Computed values

Zn2Sn2S3Se (space group R3m) by r²SCAN (remark: doubtful: it relaxed to a cell whose proportions differ from the given one's by over 8%) => E_f -0.56 eV atom⁻¹